First-principles data

Formula & Space group & System & Functional & Remark & Result & measured \\
\hline
Ra$_{2}$ZrSnO$_{6}$ & No. 225 & $\mathrm{K_{Ra}}$ defect, on 1 of 8 sublattice sites & DFT (PBEsol) & - & substitution energy 4.07 eV & - \\
RbK2Br3 & P-3m1 & - & DFT (PBEsol) & - & average volume per atom 36.6 Å3/atom & - \\
Y$_{3}$PtAu$_{2}$In$_{3}$ & No. 189 & - & DFT (PBEsol) & without LO-TO splitting & highest-frequency Γ mode without LO–TO splitting 174 cm^-1 & - \\
Nb$_{5}$MoC$_{3}$N$_{3}$ & No. 156 & $\mathrm{V_{N}}^{0}$ defect (site 1 of 3), 48-atom simulation cell, with respect to the elemental phases & DFT (PBEsol) & - & defect formation enthalpy ΔH$_{f}$ 2.44 eV & - \\
Pt$_{3}$Pd$_{4}$Au & No. 12 & $\mathrm{Au_{Pt}}^{0}$ defect (next to 8 Pd and 4 Pt), 32-atom simulation cell, with respect to the elemental phases & DFT (PBEsol) & - & defect formation enthalpy ΔH$_{f}$ 0.08 eV & - \\
Ni$_{2}$Cu$_{7}$ & No. 162 & (10$\bar{1}$0) slab, 3.7 Å thin film & r2SCAN+rVV10 & - & surface formation energy 2.32 J/m² & - \\
Mg$_{2}$Pb$_{5}$S$_{5}$Se$_{2}$ & No. 8 & $\mathrm{Te_{S}}$ defect (site 5 of 5), on 1 of 15 sublattice sites & DFT (PBEsol) & - & substitution energy 0.86 eV & - \\
BaPd$_{3}$Ge & No. 74 & $\mathrm{Si_{Ge}}$ defect, on 1 of 6 sublattice sites & DFT (PBEsol) & - & density of states within about 0.4 eV of the Fermi energy 0.411 states/eV per atom & - \\
AcYTl$_{2}$Se$_{4}$ & No. 10 & $\mathrm{Y_{Tl}}^{0}$ defect (site 1 of 2), 32 atoms per supercell & DFT-LDA & - & theoretical largest gap near E$_{F}$ 0.995 eV; theoretical E$_{gap}$ (HOMO-LUMO) 0.000 eV & - \\
CaZr$_{4}$Zn$_{5}$ & No. 123 & (110) slab, 4.7 Å thin film & vdW-DF-C09 & - & vacuum work function 3.12 eV & - \\
SbAuF$_{6}$ & No. 2 & $\mathrm{H_{F}}$ defect (site 2 of 3), on 1 of 24 sublattice sites & HSE06 hybrid DFT & - & substitution energy 2.53 eV & - \\
PbSnSTe & No. 11 & (010) slab, 4.3 Å thin film & HSE12 & - & electron affinity 3.20 eV & - \\
KAuC$_{2}$ & No. 123 & (110) slab, 14.9 Å thin film & HSE06 hybrid DFT & - & theoretical bandgap energy 2.81 eV & - \\
Sn$_{3}$Br$_{2}$I$_{4}$ & No. 164 & $\mathrm{Se_{Br}}$ defect, Se doping level: 12.5% & optB88-vdW & doubtful: the moment doesn't fit the electron count, so bands are partly filled on this k-mesh & total magnetization of the cell 0.555 Bohr magnetons; highest spin magnetic moment among all atomic sites 0.102 Bohr magnetons & - \\
Au$_{2}$ZnGa$_{2}$ & No. 194 & $\mathrm{Cd_{Au}}$ defect, on 1 of 12 sublattice sites & HSE06 hybrid DFT & - & density of states within about 0.4 eV of the Fermi energy 0.307 states/eV per atom & - \\
Mo$_{2}$NbVSe$_{8}$ & No. 25 & - & rVV10 & - & density of states within about 0.4 eV of the Fermi energy 0.585 states/eV per atom; spin polarization ratio near the Fermi energy -7.15 %; polycrystalline shear modulus in the Voigt-Reuss-Hill approximation 24.62 GPa; VRH-averaged elastic modulus E 62.86 GPa; highest Γ-point phonon frequency of the simulation cell 312.3 cm^-1; highest spin magnetic moment among all atomic sites 0.534 Bohr magnetons & - \\
Ga2SnTe & I-42d & (110) surface, 13.1 Å film & HSE06 hybrid DFT & - & theoretical minimum vertical band gap 1.052 eV & - \\
Y$_{2}$AgGe$_{2}$ & No. 127 & $\mathrm{N_{i}}^{0}$ defect, 30 atoms per supercell & HISS & - & density of states within about 0.4 eV of the Fermi energy 0.281 states/eV per atom & - \\
FePd3Cu & Cmcm & - & LDA+SOC & - & net magnetic moment μ 0.78 μB per atom & - \\
tetragonal WO$_{3}$ & No. 130 & $\mathrm{Bi_{W}}$ defect, on 1 of 8 sublattice sites & DFT-LDA & - & theoretical largest gap near E$_{F}$ 0.488 eV; theoretical E$_{gap}$ (HOMO-LUMO) 0.000 eV & undoped WO3 (phase not stated): band gap 2.8 eV (orthorhombic) \\
hexagonal perovskite Ba$_{5}$Ta$_{4}$O$_{15}$ & - & $\mathrm{P_{O}}$ defect (site 1 of 3), on 1 of 15 sublattice sites & r2SCAN+D3(BJ) & doubtful & total magnetization of the cell 0.375 Bohr magnetons; highest spin magnetic moment among all atomic sites 0.185 Bohr magnetons & - \\
GeSi3 & Pm & neutral Si vacancy (site 11 of 12), 32-atom cell & HSE06 hybrid DFT & doubtful & total magnetization of the cell 0.250 Bohr magnetons; highest spin magnetic moment among all atomic sites 0.071 Bohr magnetons & - \\
LaScTiIr$_{2}$ & No. 119 & $\mathrm{Hf_{Sc}}$ defect, on 1 of 5 sublattice sites & DFT (PBEsol) & doubtful: the average over energy may be far from the value at the Fermi level itself, and can even change the other way & density of states within about 0.4 eV of the Fermi energy 0.894 states/eV per atom & - \\
Mg$_{4}$PtPdGe$_{2}$ & - & (11$\bar{2}$0) slab, approximately 9 Å thick, with Zn on the outermost Mg sites & AM05 & - & density of states within about 0.2 eV of the Fermi energy 0.244 states/eV per atom & - \\